{"formula": "monoclinic PbMoSe3Te", "sg": "Pm", "xc": "SOGGA", "theoretical energy gap [eV]": 0.00}